Computed values

Sc6MnZn5 [No. 71]; r2SCAN + SOC; orbital moment μL of Mn for spins parallel to the a axis: 0.015 μ_B; Mn orbital moment for magnetization along the c axis: 0.013 μ_B
Li2MnSnO4 [No. 119]; r2SCAN + SOC; Mn orbital moment for magnetization along the c axis: 0.003 μ_B; orbital magnetic moment of manganese with spins along [110]: 0.002 μ_B
CrRh5P [P4/mmm]; r2SCAN + SOC; Cr orbital moment for magnetization along the c axis: 0.015 μ_B; orbital moment μL of Cr for spins parallel to the a axis: 0.010 μ_B
TaV3Te8 [P-6m2]; r2SCAN + SOC; Ta orbital moment for magnetization along the c axis: -0.040 μ_B; orbital moment μL of Ta for spins parallel to the a axis: 0.013 μ_B